First-principles data

Q: What does PBEsol give for tetragonal Ti₂Ge (space group I4/mmm)?
A: The cell volume per atom is 15.7 A^3/atom.

Task: estimate the Boltzmann equation in r2SCAN result for monoclinic BeGa₂GeN₄ (space group Pc).
Answer: relative coherence contribution to the lattice thermal conductivity at room temperature (BTE, r2SCAN) 0.24 %, ratio of maximum to minimum directional lattice thermal conductivity at room temperature from the Boltzmann transport equation with the r2SCAN functional 1.14, 300 K lattice thermal conductivity (LTC) in the lowest-κ direction from r2SCAN Boltzmann transport calculations 61.86 W m⁻¹ K⁻¹, mean relative phonon linewidth at room temperature (BTE, r2SCAN) 0.27 % and average lattice thermal conductivity at room temperature (r2SCAN) 67.2 W m⁻¹ K⁻¹

Q: What does r2SCANh, of the electrons alone, at long wavelengths give for monoclinic Lu₂Ge₂O₇ (space group C2/m)?
A: The optical anisotropy Δn is 0.038 and the n is 1.790.

Q: What does r2SCAN give for rhombohedral Sc₃Ga₄O₁₀ (space group R3̄m)?
A: The bulk modulus B_0 is 100 GPa.